PBEsol run on Pb2 Sn1 Ta9 (C2/m) finished: average bond length from Sn to its 12 closest atoms = 2.979 angstrom, average bond length from Pb to its 12 closest atoms = 2.999 angstrom